Simulation summary

r2SCAN+rVV10 run on Ag2ICl (I-42d) finished: hole mass (in the ab plane) = 1.7 m_e, hole mass (along c) = 1.3 m_e
DFT-r2SCAN run on cesium lithium fluoride (CsLiF2) (C2/c) finished: hole mass (at 13° from c) = 5.5 m_e, hole mass (at 13° from the normal to the bc plane) = 8.4 m_e
r2SCAN+rVV10 run on gold tin sulfide (Au2SnS3) (Cmc21) finished: hole mass (along c) = 0.59 m_e, hole mass (along a) = 0.89 m_e, hole mass (along b) = 1.6 m_e
DFT-r2SCAN run on CsRa2BiO5 (Immm) finished: hole mass (along c) = 1.6 m_e, hole mass (along a) = 3.3 m_e, hole mass (along b) = 3.6 m_e
DFT-r2SCAN run on Sr2CoPN (P21/m) finished: hole mass (along b) = 1.4 m_e, hole mass (at 12° from c) = 16 m_e, hole mass (at 12° from the normal to the bc plane) = 34 m_e
r2SCAN+rVV10 run on K2NaCaBr5 (Cmc21) finished: hole mass (along a) = 4.9 m_e, hole mass (along c) = 12 m_e, hole mass (along b) = 30 m_e
r2SCAN+rVV10 run on rubidium lead uranium selenide (Rb2PbUSe4) (P2/m) finished: hole mass (along b) = 0.72 m_e
r2SCAN+U run on cesium barium titanium fluoride (CsBaTiF6) (Imma) finished: hole mass (along a) = 16 m_e